DFT results

Q: What does PET-OMat-S (machine-learned potential) give for Pt8Sn (I4/mmm)?
A: The bulk modulus K is 221 GPa.

Task: estimate the r2SCAN meta-GGA result for Nb<sub>4</sub>MoGe<sub>3</sub> (I4/mcm).
Answer: bulk modulus K 200 GPa

Q: What does GGA-PBEsol give for Lu<sub>4</sub>CGa<sub>2</sub> (I4/mmm)?
A: The bulk modulus K is 77 GPa.

Q: What does GGA-PBEsol give for V<sub>8</sub>Re (I4/mmm)?
A: The bulk modulus K is 219 GPa.

Q: What does r2SCAN meta-GGA give for PtCd<sub>3</sub> (I4/mmm)?
A: The bulk modulus K is 110 GPa.

Task: estimate the SevenNet-l3i5 (machine-learned potential) result for Zr3TiBi4 (P3m1).
Answer: bulk modulus K 71 GPa

Q: What does BEEF-vdW give for IrGe<sub>2</sub> (Fm-3m)?
A: The bulk modulus K is 129 GPa.

Task: estimate the GGA-PBEsol result for LaRuCrSi<sub>2</sub> (I-4m2).
Answer: bulk modulus K 126 GPa

Task: estimate the HSE06 hybrid DFT result for Sc<sub>5</sub>NiAg<sub>4</sub> (P4/mmm).
Answer: bulk modulus K 89 GPa

Task: estimate the SevenNet-0 (machine-learned potential) result for Mg3CdAg2 (P4/mmm) (remark: doubtful: it relaxed to a cell whose proportions differ from the given one's by over 8%).
Answer: bulk modulus K 52 GPa

Q: What does GGA-PBEsol give for NbCo<sub>6</sub>Ag<sub>5</sub> (Cmmm)?
A: The bulk modulus K is 165 GPa.

Q: What does GGA-PBEsol give for Ce<sub>2</sub>Rh<sub>3</sub>Al (R-3m) (using the La<sub>2</sub>Rh<sub>3</sub>Al cell parameters)?
A: The bulk modulus K is 105 GPa.

Q: What does GGA-PBEsol give for BaFeRhO<sub>6</sub> (P312) (remark: doubtful)?
A: The bulk modulus K is 100 GPa.

Q: What does GGA-PBEsol give for Ba<sub>2</sub>Ni<sub>2</sub>Pd<sub>2</sub>Sb<sub>3</sub> (I-4m2) (using the Ba<sub>2</sub>Pt<sub>2</sub>Pd<sub>2</sub>Sb<sub>3</sub> cell parameters)?
A: The bulk modulus K is 58 GPa.

Q: What does PET-OMat-S (machine-learned potential) give for L12 NiPt<sub>3</sub>?
A: The bulk modulus K is 224 GPa.

Q: What does MACE-MPA-0 (machine-learned potential) give for KPtO6I (P312)?
A: The bulk modulus K is 47 GPa.

Q: What does r2SCAN meta-GGA give for Sr<sub>5</sub>PbSe<sub>6</sub> (P-31m)?
A: The bulk modulus K is 45 GPa.

Task: estimate the SevenNet-0 (machine-learned potential) result for Ba<sub>2</sub>ZrS<sub>2</sub>Te<sub>2</sub> (I4/mmm).
Answer: bulk modulus K 38 GPa

Task: estimate the PET-OMat-S+D3(BJ) (machine-learned potential) result for C<sub>18</sub>H<sub>4</sub>Br<sub>4</sub>N<sub>4</sub>S<sub>4</sub> (P-1).
Answer: bulk modulus K 15 GPa

Q: What does HSE06 hybrid DFT give for Hf2MoPt (P4/mmm)?
A: The bulk modulus K is 181 GPa.

Q: What does HSE06 hybrid DFT give for CdSbTe<sub>2</sub>Cl (C2/m)?
A: The bulk modulus K is 20 GPa.

Q: What does MACE-MPA-0 (machine-learned potential) give for Rb<sub>3</sub>NbO<sub>8</sub> (I-42m)?
A: The bulk modulus K is 40 GPa.

Q: What does PET-MAD-S 1.6 (machine-learned potential) give for Al<sub>4</sub>N<sub>2</sub>PSb (Amm2) (remark: doubtful: it relaxed to a cell whose proportions differ from the given one's by over 8%)?
A: The bulk modulus K is 102 GPa.

Task: estimate the GGA-PBEsol result for Au2CuPbTe4 (I-42m).
Answer: bulk modulus K 55 GPa